With hybrid DFT (HSE06), we obtain for the O vacancy complexed with a N-for-O substitution in hexagonal La$_{2}$O$_{3}$ [P$\bar{3}$m1, no. 164] (charge 0, spin 1/2, on the O site with 6 La at a mean 2.73 Å and the O site with 4 La at a mean 2.39 Å, about Cs symmetry, nucleus: La with 1 N at 2.33 Å and 5 O at 2.33 to 2.84 Å, 4.09 Å from the atom with the most spin, mean of 2 alike) (remark: the isotropic part lacks core polarization) an isotropic ¹³⁹La hyperfine coupling a of 108 MHz and an axial ¹³⁹La hyperfine coupling b (A∥ = a + 2b) of 18.4 MHz.